According to DFT (PBE), the (112̄0) facet of SnSi₅ (P3m1) (8.0 Å film, hydrogen-capped) has a CBM depth below vacuum of 3.51 eV.
At the DFT (PBE) level, the (100) facet of Mg₂SnSiN₄ (I4̄) (4.7 Å film) shows a CBM depth below vacuum of 3.65 eV.
According to DFT (PBE), the (110) facet of rock-salt zinc(II) oxide (6.1 Å film) has a CBM depth below vacuum of 5.18 eV. Experimentally, ZnO (wurtzite, P63mc) has an electron affinity of 4.35 eV.
At the PBEsol+D3(BJ) level, a (110)-oriented film of NaI (sodium iodide) (about 11 Å thick, with Ag for the outermost Na) shows a CBM depth below vacuum of 4.33 eV.
At the DFT (PBE) level, the (112̄0) facet of MgZnSSe (P3m1) (8.1 Å film) shows a CBM depth below vacuum of 3.52 eV.
At the HSE06@PBE level, the (010) facet of GeSi₃ (Pmn2₁) (7.8 Å film, hydrogen-capped) shows a CBM depth below vacuum of 3.27 eV.
According to DFT (PBEsol), the (110) facet of metacinnabar (mercuric sulfide) (6.3 Å film) has a CBM depth below vacuum of 4.67 eV.
At the DFT (PBEsol) level, the (11-20) surface of NaAuSe (P63/mmc) (8.8 Å film) shows a CBM depth below vacuum of 3.21 eV.